{"formula": "Rb1 Se1 Tl1", "sg": "R3m, #160", "xc": "PBEsol", "E_form [eV/atom]": -0.69}
{"formula": "As2 S1 Sc3", "sg": "P-3m1, #164", "xc": "LDA", "E_form [eV/atom]": -1.72}
{"formula": "Cd3 Mg2 Se1 Te4", "sg": "I-4m2, #119", "xc": "r2SCAN+rVV10", "E_form [eV/atom]": -0.79}
{"formula": "Al5 In2 P3 Sb4", "sg": "R3m, #160", "xc": "PBEsol", "E_form [eV/atom]": -0.17}
{"formula": "Bi1 Nb1 O4", "sg": "Cmc2_1, #36", "xc": "LDA", "E_form [eV/atom]": -2.56}
{"formula": "Ga1 Hf2 Ti1", "sg": "P4/mmm, #123", "xc": "r2SCAN", "E_form [eV/atom]": -0.27}
{"formula": "PtTiCuAl3", "sg": "Pmm2", "xc": "r2SCAN", "E_form [eV/atom]": -0.52}
{"formula": "Nb1 O10 V3", "sg": "P1, #1", "xc": "LDA", "remark": "doubtful: it includes the strain energy of another functional's geometry", "E_form [eV/atom]": -2.60}
{"formula": "GaAl2Te3", "sg": "C2/m", "xc": "PET-OMAD-S+D3(BJ) (machine-learned potential)", "E_form [eV/atom]": -0.25}
{"formula": "Au1 Cd1 Cu1 Zn1", "sg": "F-43m, #216", "xc": "SCAN+rVV10", "remark": "doubtful: it includes the strain energy of another functional's geometry", "E_form [eV/atom]": -0.10}
{"formula": "B7 P1 Sb6", "sg": "I-4m2, #119", "xc": "PBEsol", "E_form [eV/atom]": 0.31}
{"formula": "ZrPt3S8", "sg": "P-3m1", "xc": "rVV10", "E_form [eV/atom]": -0.78}
{"formula": "Al3 Cd1 La6 Zn2", "sg": "Cmmm, #65", "xc": "r2SCAN+D4+SOC", "E_form [eV/atom]": -0.36}
{"formula": "Pb6 S2 Se3", "sg": "C2/m, #12", "xc": "MS-B86bl", "E_form [eV/atom]": -0.31}
{"formula": "Ag1 Au1 Br6", "sg": "R-3, #148", "xc": "PET-MAD-S 1.6 (machine-learned potential)", "E_form [eV/atom]": -0.26}
{"formula": "Br2 Li1 Rb1", "sg": "P4/nmm, #129", "xc": "LDA", "E_form [eV/atom]": -2.02}
{"formula": "Pt2SSe", "sg": "P-4m2", "xc": "r2SCAN", "E_form [eV/atom]": -0.45}
{"formula": "Ba1 Hf2 O6 Sr1", "sg": "Imm2, #44", "xc": "HSE06", "E_form [eV/atom]": -3.45}
{"formula": "Ca3HgF8", "sg": "Pm-3m", "xc": "PET-MAD-S 1.6 (machine-learned potential)", "E_form [eV/atom]": -3.61}
{"formula": "Heusler ScAu2Al", "xc": "HSE06", "remark": "doubtful: it includes the strain energy of another functional's geometry", "E_form [eV/atom]": -0.74}
{"formula": "Al1 Cu4 Sc1", "sg": "F-43m, #216", "xc": "LDA", "E_form [eV/atom]": -0.31}
{"formula": "Ag1 As2 Au3 Ba4 P2", "sg": "Imm2, #44", "xc": "r2SCAN", "E_form [eV/atom]": -1.02}
{"formula": "Br3 Cs2 Rb1", "sg": "P-3m1, #164", "xc": "r2SCAN", "E_form [eV/atom]": -2.10}
{"formula": "Y2ZrAs3", "sg": "I4/mmm", "xc": "N12", "E_form [eV/atom]": -1.30}